First-principles data

RhPd<sub>2</sub> (#139) by r2SCAN -> enthalpy of formation 0.0 eV atom⁻¹
NaLi<sub>2</sub>AsO<sub>4</sub> (#31) by r²SCAN+rVV10 -> enthalpy of formation -2.1 eV atom⁻¹
Lu<sub>3</sub>SbO<sub>7</sub> (#63) by r²SCANh -> enthalpy of formation -3.2 eV atom⁻¹
Ag<sub>18</sub>PdN<sub>6</sub>Se<sub>5</sub>O<sub>18</sub> (#1) by r2SCAN -> enthalpy of formation 0.0 eV atom⁻¹
CuHgInTe<sub>3</sub> (#122) by r²SCAN+rVV10 -> enthalpy of formation -0.3 eV atom⁻¹
HfAl<sub>2</sub>Ge (#139) by r2SCAN -> enthalpy of formation -0.4 eV atom⁻¹
KAsSe<sub>2</sub> (#9) by r2SCAN -> enthalpy of formation -0.7 eV atom⁻¹
TmPdSn (#62) by r2SCAN -> enthalpy of formation -1.0 eV atom⁻¹
FeTaTe3 (P21/m) by r²SCAN+rVV10 -> enthalpy of formation -0.3 eV atom⁻¹
NaCa<sub>8</sub>SmTi<sub>10</sub>Si<sub>10</sub>O<sub>50</sub> (#1) by r²SCAN+U -> enthalpy of formation -3.4 eV atom⁻¹
CuCd<sub>16</sub>Zn<sub>16</sub>Te<sub>32</sub> (#119), non-spin-polarized by r²SCAN+rVV10 -> enthalpy of formation -0.5 eV atom⁻¹
Y<sub>3</sub>ZrO<sub>6</sub> (#11) by r2SCAN -> enthalpy of formation -3.6 eV atom⁻¹
PrEu (P-6m2) by r2SCAN -> enthalpy of formation 0.0 eV atom⁻¹
ordered Mg<sub>0.25</sub>Cd<sub>0.75</sub>Te (#38) by r²SCAN+rVV10 -> enthalpy of formation -0.6 eV atom⁻¹
LaGeSbO6 (P312) by r2SCAN -> enthalpy of formation -2.4 eV atom⁻¹
Ba16Co15CrO48 (P-1) by r²SCAN+U -> enthalpy of formation -2.0 eV atom⁻¹